Computed values

We ran DFT-PBEsol on Sr2GaVO6 (space group Fm-3m) and found that its electron effective mass m* is 1.54 m_e.